- aqueous oxidation of the Ge-H bond in GeH₃-H by H₂O₂ with NH₃, 3 further explicit waters, etchant at 1 mol/L, its parts already together, one-step oxidation: ωB97M-V/C-PCM//B3LYP-D4 (remark: this method missed its lab check; probably too high, as this functional overestimates saddles with a long O-O bond) free-energy barrier relative to infinitely separated reactants, Ge-O forms, H-O forms, Ge-H breaks, O-O breaks, H transfer, 25 °C 179.1 kJ mol⁻¹
- Si–H oxidation in Si(SiH₃)(SnH₃)(OH)–H (SiGeSn cluster model) by H₂O₂(aq), 3 further explicit waters, etchant at 1 mol/L, one-step oxidation: ωB97M-V/SMD//B3LYP-D4 (remark: this method missed its lab check) ΔG‡ relative to separated reactants (Si-O and H-O forming, Si-H and O-O breaking, 25 °C) 135.2 kJ mol⁻¹